First-principles data

## AgMn(PO₄)₂ (C2/m)
r²SCAN+U results
spacing between the uppermost valence band and the next one of like spin: 0.17 eV

## Ni₃VO₄(AsO₄) (C2/m)
r²SCAN+U results
spacing between the uppermost valence band and the next one of like spin: 0.07 eV

## Sr₂LaOsO₆ (P2₁/c)
DFT (r2SCAN) results
spacing between the uppermost valence band and the next one of like spin: 0.08 eV

## BaMnS₃ (C2/c)
DFT (r2SCAN) results
spacing between the uppermost valence band and the next one of like spin: 0.06 eV

## C₁₀H₁₆CaCuO₁₀ (P1̄)
r²SCAN+rVV10 results
spacing between the uppermost valence band and the next one of like spin: 0.00 eV
magnitude of the VBM offset between spin channels: 0.65 eV

## Ca₂CoPdO₅ (Cmc2₁)
r²SCAN+U results
spacing between the uppermost valence band and the next one of like spin: 0.00 eV

## Cs5PtO2Se (P4/mmm)
r²SCAN+rVV10 results
spacing between the uppermost valence band and the next one of like spin: 0.24 eV

## Tl₂SrMnCl₆ (R3̄)
r²SCAN+U+rVV10 results
spacing between the uppermost valence band and the next one of like spin: 0.00 eV

## LaAcFeN3 (P21/m)
DFT (r2SCAN) results
spacing between the uppermost valence band and the next one of like spin: 0.27 eV

## MnTiV4O12 (C2)
r²SCAN+U results
spacing between the uppermost valence band and the next one of like spin: 0.01 eV

## NaLi₂UCl₆ (R3)
r²SCAN+U results
spacing between the uppermost valence band and the next one of like spin: 0.00 eV

## LiFeBO3 (P1)
r²SCAN+U results
spacing between the uppermost valence band and the next one of like spin: 0.01 eV
magnitude of the VBM offset between spin channels: 0.03 eV

## Tl₂WI₂Cl₄ (C2/m)
r²SCAN+U+rVV10 results
spacing between the uppermost valence band and the next one of like spin: 0.03 eV

## Gd₂CF₂ (P3̄m1)
DFT (r2SCAN) results
spacing between the uppermost valence band and the next one of like spin: 0.00 eV

## CrSnVO₆ (P4₂nm)
r²SCAN+U results
spacing between the uppermost valence band and the next one of like spin: 0.00 eV

## KFe₂S₃ (Cmcm)
DFT (r2SCAN) results
spacing between the uppermost valence band and the next one of like spin: 0.00 eV